DFT results

fluorite-type stannic oxide (Fm-3m) | DFT-HSE06 | total-energy difference E − E_Pbcn: 282.6 meV per atom